DFT results

Zr3Lu4O12 [P-1], Sc_Zr defect (site 2 of 2), 1 of 6 replaced by r2SCAN -> lattice constant a 6.269 Å, lattice constant b 6.276 Å, lattice constant c 6.404 Å, mean distance from the doped site to its 6 nearest neighbours 2.143 Å, change in volume per atom -0.549 %